DFT results

We ran DFT (LDA) on the Pt-Al compound Pt8Al [I4/mmm] (ε_[001] = -1%, uniaxial) and found that its volume is 15 Å3/atom.
We ran DFT (LDA) on the Ir-Cu-Al compound Ir3CuAl4 [P2/m] (remark: doubtful: it includes the strain energy of another functional's geometry) and found that its ΔEf is -0.7 eV per atom.